Calculated properties

With r2SCAN+rVV10, we obtain for CsCdNpTe3 (No. 63) an energy above hull of 0.0 meV/atom, a cohesive energy of 3.59 eV/atom, a density of 6.27 g/cm³ and a formation energy with spin-orbit coupling of -1.124 eV/atom.

With HSE, we obtain for LiIn2CrF6 (No. 225) a sizes of the largest moments within atomic spheres (Cr) of 2.45 μB.